At the rev-vdW-DF2//r²SCAN+rVV10 level, the etch reaction SnF4(s) + NH3(g) → SnF3(NH2)(g) + HF(g) of solid SnF$_{4}$ (I4/mmm) (remark: only r2SCAN+rVV10 has a lab check's verdict) shows an overall reaction energy per atom removed of 1.74 eV.
At the LAK on r²SCAN geometries level, an O atom (bonded to 4 In; 3.70 Å from the defect) at an O vacancy (charge +2; the missing O was bonded to 2 In and 1 Zn; nearest metals In at 2.3 Å, Zn at 2.4 Å, In at 2.6 Å, Zn at 2.9 Å and In at 3.1 Å) in amorphous InGaZnO_x (In/Ga/Zn molar ratio 4/1/1) (remark: such values missed their lab check; a learned potential made the glass) shows a ¹⁷O C_Q of -1.34 MHz.
At the optB88-vdW//rev-vdW-DF2 level, the reaction CH$_{3}$OH* → CH$_{3}$* + OH* on Mo(110) precovered with 2.3 (EtCp) per nm² (1.75 nm² cell) (remark: the same calculation in rev-vdW-DF2 missed its lab check on clean surfaces' barriers) shows a transition-state energy relative to the adsorbed reactant of 1.03 eV, an E$_{a}$,rev (from separately adsorbed products) of 2.85 eV and a TS energy vs. gas-phase reactant of 0.47 eV.
At the DD-r²SCAN level, Re on Ga's site in zinc-blende GaP (F-43m) (net spin 0 μB at charge 0 and 1 μB at charge -1) (remark: such values missed their lab check) shows a relaxation energy in charge state 0, from the equilibrium geometry of charge state -1 of 0.17 eV, a Huang–Rhys factor on the q = 0 potential energy surface, starting from the q = -1 structure of 9.0, an effective mode energy in charge state 0, one-dimensional 0/-1 configuration coordinate of 17 meV, a relaxation energy in charge state -1, from the equilibrium geometry of charge state 0 of 0.16 eV, a Huang–Rhys factor on the q = -1 potential energy surface, starting from the q = 0 structure of 8.6 and an effective mode energy in charge state -1, one-dimensional 0/-1 configuration coordinate of 17 meV.
At the HSE06 on r²SCAN geometries level, Be-substituted 4H-SiC (P63mc, dopant concentration 7.6×10²⁰ cm⁻³, 1.56% of Si positions) (periodic array of neutral dopants, site beside 4 C (hexagonal), at the undoped r2SCAN lattice, site symmetry 3m, no spin-orbit coupling) (remark: not checked against measurements; another form is close in energy, and other methods may prefer it; its carriers are neither clearly free nor bound) shows a doping-induced conduction band edge shift (aligned at the host cores) of 0.062 eV, a retained spectral weight at the conduction band minimum (CBM) of 99 %, a CBM weight on Be of 0.2 % and an exchange splitting of the conduction band minimum (minority minus majority spin) of 0.011 eV.
At the PBEsol level, an isolated Co adatom at the A step of stepped Ru(0001) (square microfacet) (remark: the same calculation in r2SCAN+rVV10 missed its lab check on metal adatoms) shows a ΔE$_{ads}$ at the bottom of the step, from the free atom (negative for exothermic adsorption) of -5.707 eV.
At the harmonic transition-state theory on optB88-vdW//rev-vdW-DF2 level, SiH$_{3}$CH$_{3}$* → CH$_{3}$* + SiH$_{3}$* on tetragonal MoSi$_{2}$(112) (Si-terminated) with 16.9 Si/nm² preadsorbed (1.24 nm² cell) (remark: the same calculation in rev-vdW-DF2 missed its lab check on clean surfaces' barriers; the layer has a lower arrangement that the search missed; the surface itself rearranges; counts from the reactant's rearranged layer; the top may be too high, as its layer is in a higher form than the reactant's) shows a log10 γ at 300 °C, γ = reaction probability per gas-surface collision of -13.5.
According to r²SCAN on r²SCAN+rVV10 geometries, a C atom (in CHO2; bonded to H and 2 O) of reacted HCOOH (split into CHO2 (on In) and H (on O)) on (111)-oriented bixbyite In$_{2}$O$_{3}$ with a bare surface (coverage 0.56 per nm²) (remark: other products may be lower; less sure, as electrons probably drifted into a level that the hole pulls down) has an atoms-in-molecules (AIM) charge on C with the core vacancy present and its charge counted of 0.49 e and a gain in QTAIM electron population of the adsorbate due to the core hole (exaggerates the charge transfer) of 0.31.